Calculated properties

decomposition of SiH$_2$I$_2$* to SiH$_2$I* + I* over silicon-terminated C54 TiSi$_2$(111) with additional preadsorbed silicon (8.8 atoms/nm²), periodic surface cell of 1.36 square nanometres by rev-vdW-DF2 (remark: this method missed its lab check on clean surfaces' barriers; the clean surface was searched harder than the layer; the clean surface's value is doubtful) -> energy of the transition state less that on the clean surface, both relative to the gas 0.01 eV
HfO2 (Pca21), Sr on Hf's site, net spin 2 μB at charge +2 and 1 μB at charge +1, in a metastable form at charge +1 by DD-r2SCAN (remark: the same atoms are lower as another defect; from an extrapolated curve; such barriers missed their lab check, and real ones can be far lower) -> classical capture barrier from the configuration-coordinate curves (hole capture at charge +1) 0.01 eV, Marcus capture barrier (hole capture at charge +1) 0.02 eV
In-Ga-Zn oxide (amorphous, 5:1:6 metal atomic ratio), Zn atom (bonded to 4 O; 3.09 Å from the defect) at an O vacancy (charge +2; the missing O was bonded to 2 In and 2 Zn; nearest metals Zn at 2.1 Å, In at 2.2 Å, In at 2.6 Å, Zn at 2.8 Å and Zn at 3.1 Å) by r2SCAN (remark: not checked against measurements; a learned potential made the glass; without the cell's charged background, about 0.2 eV higher per unit of positive charge; with the core hole its sign may differ) -> initial-state Zn 1s binding-energy shift (relative to its element's mean in the defect-free film) 0.27 eV, initial-state Zn 1s binding-energy shift (relative to the same atom without the defect) 0.28 eV
bare molybdenum (110) substrate, band of the in-plane vibration of H bonded to three Mo (mixed with the up-and-down vibration of H bonded to three Mo; the 3rd highest in wavenumber of 3 such; 2 modes per cell) at the reacting site after the step SiH3* → SiH2* + H* (earlier: SiH4 dissociates at its bond to H), slab model with a cell area of 1.1 nm² by PBEsol (remark: not checked against measurements; the product may have lower forms) -> infrared intensity (per cell, field normal to the surface) 0.2 km/mol
amorphous Ga$_2$O$_3$, O atom (bonded to 3 Ga; 2.83 Å from the defect) at an O vacancy with one H 2.9 Å away (charge -1; as H on metal; the missing O was bonded to 3 Ga; the metals nearest to the vacant site are Ga at 1.3 Å, Ga at 1.6 Å, Ga at 2.6 Å, Ga at 3.5 Å and Ga at 3.5 Å) by HSE06 on r2SCAN geometries (remark: such values missed their lab check; a learned potential made the glass; metals trap two of the electrons) -> quadrupole coupling C_Q of ¹⁷O 5.55 MHz
monoclinic zirconia (P2$_1$/c, No. 14), Ge–Hf defect pair (GeZr–HfZr), charge +1, spin 1/2, about C1 symmetry, nucleus: Zr with 7 O at 2.03 to 2.22 Å, 2.22 Å from the atom with the most spin by r2SCAN on HSE06 geometries -> quadrupole coupling eQVzz/h of ⁹¹Zr -36.2 MHz, net spin on the atom (in its Voronoi cell) -0.011 electrons
gaseous W(CO)5(SMe2), name: pentacarbonyl(dimethyl sulfide)tungsten by r2SCAN-D4//ωB97X-D3(BJ) (remark: not checked against measurements) -> vertical ionization energy 7.73 eV, adiabatic ionization energy 7.64 eV, vertical electron affinity 0.49 eV, adiabatic electron affinity (the anion is in loosely held pieces) 1.01 eV, anion vertical detachment energy (the anion is in loosely held pieces) 2.59 eV
Ru substituting for Ti at the coincidence interface of C54 TiSi$_2$(001) with Si-terminated 3C-SiC(111), one solute atom per 0.59 nm², matched at 3:7 surface cells, rotated by 10.7°, SiC strained by 1.6% and 1%, with a the shortest axis and c the longest by RPBE (remark: the same calculation in r2SCAN missed its lab check; an idealized interface, with no sites tried inside the SiC; includes a transfer of charge that parted faces wouldn't have) -> Rice-Wang change in the work of separation per solute atom (negative if embrittling) (solute on the SiC fracture surface) 2.17 eV
the reaction Ni(iPr-amd)2* → Ni(CH3CH(CH2)NC(CH3)NCH(CH3)CH3)(iPr-amd)* + H* on Al/Ni-terminated NiAl(110) precovered with 1.8 CH3CH(CH2)CH3 per nm², 1.64 nm² cell, iPr-amd: N,N'-diisopropylacetamidinate by harmonic transition-state theory on r2SCAN+rVV10//rev-vdW-DF2 (remark: the same calculation in rev-vdW-DF2 missed its lab check on clean surfaces' barriers; any barrier to entering the layer is left out; may be too fast, as any rise to the separated fragments isn't counted) -> log10 of the reaction probability per collision from the gas (300 °C, if the layer doesn't block it) -2.5
As substituting for Si at the coincidence interface of C54 TiSi2(001) with N-terminated TiN(111), one solute atom per 1.38 nm², matched at 7:19 surface cells, rotated by 4.2°, TiN strained by -3.1% and -3.6%, with a the shortest axis and c the longest by r2SCAN (remark: not checked against measurements; an idealized interface, with no sites tried inside the TiN; the host has moments that may be an artifact; the conductor would break within itself first; the fracture surfaces are metastable) -> free-surface segregation energy from a substitutional site in bulk TiSi2 (negative if bound) (solute on the TiSi2 fracture surface) -1.50 eV
MgF$_2$ surface with (110) orientation, ligand transfer F* + BCl3 → Cl* + BFCl2, which hands Cl to a top Mg atom (originally bonded to 5 F; already with 1 Cl in place of as many F), in-plane supercell area: 1.58 nm2 by r2SCAN+rVV10 (remark: this method missed its lab check on barriers; a lower path may exist) -> activation barrier (from the adsorbed state) 1.05 eV, transition-state energy (relative to the separated reactants) -0.05 eV, reverse barrier (from the adsorbed products) 0.32 eV
OH-terminated amorphous Ta$_2$O$_5$ (4.7 OH nm⁻²), C atom (in C6H16HfN2; bonded to 3 H and N; one of 2 alike) of the adsorbed product of the step O-H* + O-Hf(NEtMe)3* → (O)2Hf(NEtMe)2* + HNEtMe (earlier: Hf(NEtMe)4 binds at O-H and loses NEtMe as HNEtMe), adsorbate coverage of 0.79 per nm² by r2SCAN ΔSCF on r2SCAN+rVV10 geometries (remark: not checked against measurements; one small patch, and a learned potential made the glass; the surface is metastable, as it has a lower form; the product may have lower forms) -> core-level C 1s binding-energy shift (relative to C bonded to 3 H and N in gaseous Hf(NEtMe)4, a mean over 4 such atoms) -0.44 eV, initial-state part of the C 1s shift (relative to C bonded to 3 H and N in gaseous Hf(NEtMe)4, a mean over 4 such atoms) 0.18 eV, final-state (screening) part of the C 1s shift (relative to C bonded to 3 H and N in gaseous Hf(NEtMe)4, a mean over 4 such atoms) -0.62 eV